First-principles data

crystal & symmetry & system & method & remark & energy of formation [eV per atom] \\
\hline
InPS$_3$ & Immm & - & HSE06 hybrid DFT & - & -0.29 \\
Be$_3$ZnTe$_3$S & Ima2 & - & r2SCAN meta-GGA & - & -0.57 \\
NbRh4Al & F-43m & - & DFT-LDA & - & -0.22 \\
ZrW$_2$VC$_4$ & C2/m & - & r2SCAN meta-GGA & doubtful: the cells may differ in a second way, such as a distortion that only some of them made, so their differences needn't come from the stated change & -0.34 \\
Sc$_4$AuNi$_2$Zn & R$\bar{3}$m & - & WC & doubtful: it includes the strain energy of another functional's geometry & -0.54 \\
Ga$_2$AlSb$_3$ & F222 & - & HSE06 hybrid DFT & doubtful: it includes the strain energy of another functional's geometry & 0.03 \\
WMnAs & P4/nmm & - & DFT-LDA & not the ground state; doubtful: it includes the strain energy of another functional's geometry & 0.22 \\
Hf$_3$SiO & Cmcm & - & r2SCAN meta-GGA & - & -1.56 \\
wurtzite-derived Mg$_2$SbN$_3$ & - & - & PBEsol+D3(BJ) & - & -0.65 \\
BeCdHgSe3 & Cm & - & DFT-LDA & doubtful: it includes the strain energy of another functional's geometry & -0.46 \\
Cd$_6$S$_2$Se$_3$Te & Cm & - & PBEsol+D3(BJ)-ATM & doubtful: it includes the strain energy of another functional's geometry & -0.49 \\
HgMg$_2$S$_3$ & P3m1 & - & r2SCAN meta-GGA & - & -1.16 \\
Hf$_5$As$_4$ & I4/m & - & PET-OMAD-S (machine-learned potential) & - & -0.82 \\
CaAuCdGe2 & I-4m2 & - & TM & doubtful: it includes the strain energy of another functional's geometry & -0.37 \\
Hf$_2$VS$_5$Te & P3m1 & - & r²SCAN+rVV10 & - & -1.40 \\
KHfS$_2$ & R$\bar{3}$m & - & r2SCAN meta-GGA & - & -1.70 \\
RbNaPb2Bi2 & P3m1 & - & DFT-LDA & doubtful: it includes the strain energy of another functional's geometry & -0.22 \\
Ge$_3$Sb$_2$Se$_2$Te$_4$ & R3m & - & OFR2 & doubtful: it includes the strain energy of another functional's geometry & -0.09 \\
Cu$_3$GeTe$_4$ & I$\bar{4}$2m & - & HSE06 hybrid DFT & - & -0.19 \\
ordered Mg$_{0.5}$Zn$_{0.5}$Se & I$\bar{4}$2d & - & GGA-PBEsol & - & -0.93 \\
CaSb$_2$O$_4$ & I4/mmm & - & DFT-LDA & doubtful: it includes the strain energy of another functional's geometry & -1.92 \\
Li$_2$Al$_2$SeS$_3$ & P1 & P1-type order, 58% pairs of dissimilar atoms & HSE06 hybrid DFT & - & -1.28 \\
Sb$_2$CuCS$_2$ & P3m1 & - & RPA@r²SCAN & - & 0.37 \\
SnMo3Se2Te6 & P3m1 & - & rev-vdW-DF2 & - & -0.23 \\
Fe$_6$N & P$\bar{3}$1m & - & GGA-PBEsol & - & -0.03 \\
Ga4BAs3Sb2 & Cm & - & GGA-PBEsol & - & -0.10 \\
Nb$_2$PtPd$_3$ & Pmm2 & - & PET-OMat-S (machine-learned potential) & - & -0.50 \\
BaPdSn$_2$ & Pnma & - & GGA-PBEsol & - & -0.64 \\
Pb$_2$BeZnSe$_4$ & Pmmm & - & vdW-DF2 & - & -0.27 \\
KNa$_2$AgO$_2$ & I4/mmm & - & HSE06 hybrid DFT & doubtful: it includes the strain energy of another functional's geometry & -0.97 \\
VSn$_2$ & I4/mcm & - & BEEF-vdW & - & 0.00 \\
B$_4$NP$_2$As & P3m1 & - & TPSS & - & -0.08 \\